Task: estimate the MACE-MPA-0 (machine-learned potential) result for Mn₂ZrO₆ (space group #162) (at 10 GPa) (remark: not the ground state; without LO-TO splitting).
Answer: highest-frequency Γ mode without LO–TO splitting 733 cm-1

Task: estimate the r²SCAN result for RuPd (space group P4/nmm).
Answer: basal-plane resistivity due to electron-phonon scattering at 300 K 7.884 μΩ-cm, ρ_c (phonon-limited, 300 K) 18.05 μΩ-cm, λ_e-ph 0.497 and electronic mean free path at T = 300 K 7.094 nm